LDA run on SnLa2Se (space group P4/mmm) finished: density of electronic states g(E) within roughly 0.2 eV on either side of the Fermi level = 0.289 states/eV per atom, avg. Fermi velocity vF = 4.269 10⁵ m/s